DFT results

* rhombohedral CdPtAs2 [No. 160]: PBE electronic density of states near the Fermi level (within about 0.2 eV) 0.536 states/eV per atom, mean magnitude of the group velocity on the Fermi surface 5.889 10⁵ m/s
* ScGaTe3 [P3m1]: LDA electronic density of states near the Fermi level (within about 0.2 eV) 0.325 states/eV per atom
* cubic CoNi3Al4 [No. 229], (001) plane strained biaxially by +1%: PBEsol electronic density of states near the Fermi level (within about 0.2 eV) 0.563 states/eV per atom, spin polarisation in the vicinity of the Fermi level -18.24 %, maximum site-projected spin moment 0.577 Bohr magnetons, E_strain 1.130 meV atom⁻¹, average in-plane stress (tensile positive) 1.728 GPa
* orthorhombic CoB [No. 62], pressurized to 2.5 GPa: PBE (remark: doubtful) electronic density of states near the Fermi level (within about 0.2 eV) 0.190 states/eV per atom